Calculated properties

Calculations on the initial uptake of tricarbonyl(trimethylenemethane)ruthenium after the inhibitor (dimethylamino)trimethylsilane (100 Pa; a layer with a one-molecule gap in each cell wherever it stays, which leaves SiOCH with none) on bare Ru(0001) versus methylated amorphous SiO2 (a model of SiOCH), with 2.8 Si-CH3 and 1.4 OH per nm² (precursor pressure of 10 Pa) with transition-state theory on rev-vdW-DF2//r2SCAN+rVV10 (no better than guessing on published processes) (remark: this method missed its lab check on sticking probabilities; first steps on ideal surfaces, not a film's selectivity; one patch of a glass that a learned potential made; the slab may have a lower form; this approach missed its lab check on selectivity; uptake on Ru(0001) may be too high; uptake on SiOCH may be too low) yield a log10 of the uptake rate on Ru(0001) over that on SiOCH (150 °C) of 11.3.